First-principles data

Cs2NaTi3F12 (space group R-3m)
functional: r2SCAN+U
magnetization: 0.11 T